Hf2ZrSeS5, 2D form
functional: PET-OMAD-S (machine-learned potential)
mixing enthalpy ΔH_mix with respect to Hf2ZrSe6 and Hf2ZrS6 in the same 2D structure: 0.787 meV/atom

Hf2ZrSe2S4, 2D form
functional: PBEsol
mixing enthalpy ΔH_mix with respect to Hf2ZrSe6 and Hf2ZrS6 in the same 2D structure: -0.705 meV/atom